Simulation summary

At the r²SCAN+rVV10 level, the 119Sn Mössbauer spectrum of La<sub>3</sub>AuSnSe<sub>7</sub> (P6<sub>3</sub>, #173) shows a Sn Mössbauer shift δ (w.r.t. CaSnO<sub>3</sub> or SnO<sub>2</sub>) of 1.60 mm/s, a QS(Sn) of 0.23 mm/s, a principal EFG component V<sub>zz</sub> at the Sn site of -2.82 ×10²¹ V/m² and an EFG asymmetry parameter η at the Sn site of 0.00.

According to r2SCAN, SrPtSn<sub>3</sub> (I4mm, #107) has a volume-specific absorption cross-section σ<sub>abs</sub>/V of a small sphere in H₂O (400–700 nm) of 14 μm²/μm³ and a volume-specific absorption cross-section σ<sub>abs</sub>/V of a small sphere in H₂O (700–1350 nm) of 5.3 μm²/μm³.

At the r2SCAN level, Sr<sub>2</sub>Pt<sub>3</sub>InGa<sub>4</sub> (P-4m2, #115) shows a bare intraband plasma frequency ħω_p of 4.84 eV, a smallest principal Drude plasma energy ħω_p of 2.92 eV, an energy of the lowest-lying plasmon of 12.78 eV, a plasmonic quality factor −ε<sub>1</sub>/ε<sub>2</sub> at 633 nm of 0.62, a solar absorptivity of the opaque material of 35 % and a luminous transmittance of a 10 nm thick film of 32 %.

According to r2SCAN, Ba<sub>2</sub>PrRuO<sub>6</sub> (C2/m, #12) has an electron density-of-states effective mass of 1.6 m₀, an effective density of states in the conduction band at 300 K of 5e+19 cm^-3, a gap to the next-higher conduction band in the same spin channel of 0.44 eV, a hole effective mass m<sub>p</sub>* of 3.1 m₀, a m<sub>dh</sub>* of 3.8 m₀ and a VB effective density of states at 300 K of 1.9e+20 cm^-3.